Computed values

* monoclinic C8H12 in #15, at 6 GPa: HSE06+D3(BJ) me* 0.94 m₀